Simulation summary

r2SCAN meta-GGA gives hexagonal zirconium monoxide (under biaxial strain of +1% in the (0001) plane) a strain normal to the (0001) plane of -0.699 %. GGA-PBEsol gives Fe6Cu3PdNi2 [P4/mmm] (-2.25% biaxial strain in the (001) plane, other dimensions held) a density of states within about 0.4 eV of the Fermi level of 0.822 states/eV per atom, a spin polarisation near the Fermi level of -40.37 %, a largest spin moment on one atom of 2.589 μB, an energy relative to the unstrained cell of 16.41 meV/atom and a mean in-plane stress, positive in tension of -10.30 GPa.